## CoNiAlSi₂ in P2/c
DFT (r2SCAN) results
D(E) averaged from about 0.4 eV below to about 0.4 eV above EF: 0.207 states/eV per atom

## SnSi₅N₈ in Pm
LAK results
remark: doubtful: it includes the strain energy of another functional's geometry
E_form: -0.93 eV/atom

## Ni₃Pt₄Cu in P4/mmm
r2SCAN+rVV10 results
calculated bandgap energy: 0.00 eV

## Ni₂AuSn in P4/mmm
WC results
D(E) averaged from about 0.2 eV below to about 0.2 eV above EF: 0.584 states/eV per atom
avg. Fermi velocity vF: 3.867 10⁵ m/s

## MoC in P63/mmc, on the lattice of MoN
DFT (r2SCAN) results
elastic Debye temperature θD: 798.8 K
experiment: unstrained MoC (phase not stated): Debye temperature = 620 K

## Fe₂Co in P-3m1, under biaxial strain of +1.2% in the (0001) plane
DFT-PBEsol results
ε⊥ (normal to the (0001) plane): -0.710 %

## NaLa2TaO6 in P21/c
DFT (r2SCAN) results
electron band mass: 2.44 m₀

## Pt₂AgCu₃ in P4/mmm
hybrid DFT (HSE06) results
E_form: -0.13 eV/atom

## Sr₃CoPtO₆ in R-3c
EV93 results
maximum atom-resolved spin moment: 2.540 Bohr magnetons

## NbCo₄Pt in F-43m
MACE-MPA-0 (machine-learned potential) results
E_form: -0.21 eV/atom

## TeAsBr in P3m1
rev-vdW-DF2 results
calculated bandgap energy: 0.85 eV

## CsBS₂ in Immm
DFT-PBEsol results
average volume per atom: 25.3 Å³/atom